1. RbMnI2Br (space group I4cm): r2SCAN+U+rVV10 shifted to the HSE06 gap refractive index at 589 nm (E ⊥ c) 2.09, refractive index nc at 589 nm 1.95
2. trirutile-type nickel antimonate: r2SCAN+U mean combined spin moment of each Ni atom and the polarization it induces 2 μ_B
3. Na2Ba6Mn2Ta2O17 (space group P-3m1): r2SCAN+U E_above_hull 0.0 meV/atom, crystal density 6.12 g/cm³, DFT+SOC formation energy -2.827 eV atom⁻¹
4. TbFe6Sn6 (space group Cmcm): r2SCAN net magnetisation without the 4f contribution 0.00 μB per formula unit
5. V3Ga4 (space group P4/nmm): r2SCAN (remark: metallic, and in good metals electrons carry most of the heat) B/G 1.34, longitudinal elastic wave velocity (vl) 5.76 km s⁻¹, shear sound velocity 3.52 km s⁻¹, average speed of sound 3.89 km s⁻¹, TD 471 K, κph,min 1.2 W m⁻¹ K⁻¹
6. Mg2Pd2Sn (space group P4/mbm): r2SCAN average Bader charge of Mg 1.59 e, average Bader charge of Pd -1.51 e, average Bader charge of Sn -0.16 e
7. VIrAl2 (space group Fm-3m): r2SCAN + SOC mL(V) with spins along the a direction 0.044 μ_B, mL(Ir) with spins along the a direction 0.010 μ_B, mL(Al) with spins along the a direction -0.002 μ_B
8. La2Rh3Ga (space group R-3m): r2SCAN unscreened free-carrier plasma energy ħω_p 3.74 eV, minimum Drude plasma frequency over polarization directions 3.55 eV, lowest plasmon energy 12.78 eV, total solar absorptance of an opaque surface 43 %, luminous transmittance T_lum for a 10 nm thin film 20 %, hyperbolic bandwidth 0.00 eV
9. CH3O7PrS (space group P43): r2SCAN+rVV10 stiffness coefficient c16 3.0 GPa
10. YCd4O(BO3)3 (space group Cm): r2SCAN crystal density 5.67 g/cm³
11. NaCmCl4 (space group P-1): r2SCAN+rVV10 shifted to the HSE06 gap index of refraction at 26° to the b-axis for a wavelength of 589 nm 1.76, 589 nm refractive index along an indicatrix axis inclined at 44° to a 1.78, 589 nm refractive index for polarization 30° off the c-axis 1.79
12. SrYBS4 (space group P21/m): r2SCAN crystal density 3.57 g/cm³